| Formula | Symmetry | Functional | Remark | Result |
|---|---|---|---|---|
| trigonal VFe4Co | P3m1, #156 | DFT (r2SCAN) | - | max. atomic moment 2.80 μ_B; saturation magnetization 1.63 T; absolute spin polarisation at the Fermi level 12 % |
| orthorhombic MnV2O5 | Cmcm, #63 | r²SCAN+U | - | max. atomic moment 4.10 μ_B; saturation magnetization 0.00 T; energy of the lowest non-ferromagnetic order relative to the ferromagnetic state -7 meV per magnetic atom |
| tetragonal Cu6TiO8 | I422, #97 | r²SCAN+U | - | max. atomic moment 0.61 μ_B; saturation magnetization 0.00 T; energy of the lowest non-ferromagnetic order relative to the ferromagnetic state -58 meV per magnetic atom |
| tetragonal Zr4FePt | I422, #97 | DFT (r2SCAN) | - | max. atomic moment 2.56 μ_B; saturation magnetization 0.22 T; absolute spin polarisation at the Fermi level 22 %; energy of the lowest non-ferromagnetic order relative to the ferromagnetic state 11 meV per magnetic atom |
| tetragonal FeCrTeO6 | P-421m, #113 | DFT (r2SCAN) | - | max. atomic moment 3.89 μ_B; saturation magnetization 0.00 T; energy of the lowest non-ferromagnetic order relative to the ferromagnetic state -83 meV per magnetic atom |
| tetragonal Li2Ni2N | P4/mmm, #123 | DFT (r2SCAN) | the magnetic order is undecided | max. atomic moment 0.47 μ_B; saturation magnetization 0.00 T; absolute spin polarisation at the Fermi level 0.00 %; energy of the lowest non-ferromagnetic order relative to the ferromagnetic state -2 meV per magnetic atom |
| DyCu6O8Cl | Fm-3m | DFT (r2SCAN) | 4f moments left out | max. atomic moment 0.53 μ_B; saturation magnetization 0.12 T; absolute spin polarisation at the Fermi level 97 %; energy of the lowest non-ferromagnetic order relative to the ferromagnetic state -6 meV per magnetic atom |
| monoclinic Gd4Ga2O9 | P21/c, #14 | hybrid DFT (HSE06) | the magnetic order is undecided | max. atomic moment 6.87 μ_B; saturation magnetization 0.00 T; energy of the lowest non-ferromagnetic order relative to the ferromagnetic state -2 meV per magnetic atom |
| trigonal V2NH | P-3m1, #164 | DFT (r2SCAN) | - | max. atomic moment 0.52 μ_B; saturation magnetization 0.00 T; absolute spin polarisation at the Fermi level 0.00 %; energy of the lowest non-ferromagnetic order relative to the ferromagnetic state -7 meV per magnetic atom |
| tetragonal ScZr2Si2 | P4/mbm, #127 | DFT (r2SCAN) | the magnetic order is undecided | max. atomic moment 0.18 μ_B; saturation magnetization 0.10 T; absolute spin polarisation at the Fermi level 13 % |
| orthorhombic SrFeSbO5 | Pbam, #55 | r²SCAN+U | - | max. atomic moment 3.91 μ_B; saturation magnetization 0.00 T; energy of the lowest non-ferromagnetic order relative to the ferromagnetic state -5 meV per magnetic atom |
| rhombohedral Ca3FeRhO6 | R-3c, #167 | DFT (r2SCAN) | - | max. atomic moment 3.84 μ_B; saturation magnetization 0.00 T; energy of the lowest non-ferromagnetic order relative to the ferromagnetic state -2 meV per magnetic atom |
| ZrV2Te4 | C2/m | r²SCAN+rVV10 | - | max. atomic moment 2.36 μ_B; saturation magnetization 0.00 T; absolute spin polarisation at the Fermi level 0.00 %; energy of the lowest non-ferromagnetic order relative to the ferromagnetic state -77 meV per magnetic atom |
| MoP2O7 | C2 | r²SCAN+U | - | max. atomic moment 1.13 μ_B; saturation magnetization 0.00 T; energy of the lowest non-ferromagnetic order relative to the ferromagnetic state -3 meV per magnetic atom |
| cubic MnPtZn2 | Fm-3m, #225 | DFT (r2SCAN) | - | max. atomic moment 3.91 μ_B; saturation magnetization 0.81 T; absolute spin polarisation at the Fermi level 2 %; energy of the lowest non-ferromagnetic order relative to the ferromagnetic state 124 meV per magnetic atom |
| orthorhombic Sr6Y3Cu8FeO22 | Pmm2, #25 | r²SCAN+U | - | max. atomic moment 3.22 μ_B; saturation magnetization 0.00 T; absolute spin polarisation at the Fermi level 0.00 %; energy of the lowest non-ferromagnetic order relative to the ferromagnetic state -34 meV per magnetic atom |